First-principles data

formula, system, functional, remark, result
4-atom Cu cluster on Ge(100)-(2×1):H with one H on each dimer atom, energetically best arrangement flat on the substrate, r²SCAN+rVV10, may include a change of the surface itself; the flat form isn't level, shortest Cu-Cu bond length in the cluster 2.32 angstrom; shortest distance to a surface H atom 1.64 angstrom; net Bader charge of the cluster 0.14 e; net Hirshfeld spin moment of the cluster 0.0 μ_B; cluster/support interaction energy with the isolated cluster kept at its adsorbed geometry (positive for attraction) 4.82 eV
Cu_2 cluster on the clean α-MoO3(010) surface, energetically best arrangement flat on the substrate, r²SCAN+rVV10, may include a change of the surface itself, shortest Cu-Cu bond length in the cluster 2.57 angstrom; shortest distance to a surface O atom 1.83 angstrom; net Bader charge of the cluster 1.56 e; net Hirshfeld spin moment of the cluster 0.0 μ_B; cluster/support interaction energy with the isolated cluster kept at its adsorbed geometry (positive for attraction) 4.48 eV
cluster of 6 Cu atoms on the bare RuAl(110) surface, energetically best arrangement flat on the substrate, PBEsol, -, shortest Cu-Cu bond length in the cluster 2.45 angstrom; shortest distance to a surface Ru atom 2.39 angstrom; net Bader charge of the cluster -1.04 e; net Hirshfeld spin moment of the cluster 0.0 μ_B; cluster/support interaction energy with the isolated cluster kept at its adsorbed geometry (positive for attraction) 11.91 eV
Cu_4/O-TiN(111) (full O layer on the next N sites), lowest-energy 3D or upright configuration, r²SCAN+rVV10, an idealized termination, shortest Cu-Cu bond length in the cluster 2.33 angstrom; shortest distance to a surface O atom 1.86 angstrom; net Bader charge of the cluster 1.32 e; net Hirshfeld spin moment of the cluster 0.0 μ_B; cluster/support interaction energy with the isolated cluster kept at its adsorbed geometry (positive for attraction) 4.45 eV